Calculated properties

| Formula | Space group | System | Method | DOS within ~0.4 eV of EF [states/eV per atom] |
|---|---|---|---|---|
| RhPd₃ | Pm3̄m | neutral Rh-on-Pd antisite defect (RhPd), 32-atom supercell | r2SCAN meta-GGA | 1.596 |
| Zr₄IrPt₇Ag₄ | C2/m | dopants on nearby sites | optB88-vdW | 0.382 |